HSE06-D3(BJ) on r2SCAN+rVV10 geometries run on parallel bilayer of MoSi2N4 in AbBcBbA AbBcBbA stacking, biaxial strain ε = +2%, site order: bottom to top, uppercase = anion (remark: not checked against measurements; sensitive to the layer spacing, which this method didn't relax) finished: relative energy with respect to AbBcBbA BcCaCcB stacking = 96.74 meV per unit cell
r2SCAN+rVV10 run on parallel bilayer of MoGe2N4 with its upper layer shifted 1/6 of the cell's long diagonal from AbBcBbA AbBcBbA stacking, sites lettered from the bottom, anions in capitals, AbBcBbA BcCaCcB is at 1/3 (remark: not checked against measurements) finished: relative energy with respect to AbBcBbA BcCaCcB stacking = 50.26 meV per unit cell, van der Waals gap (distance between facing atomic planes) = 3.145 angstrom, electrostatic potential jump from the vacuum below to the vacuum above = 23.7 mV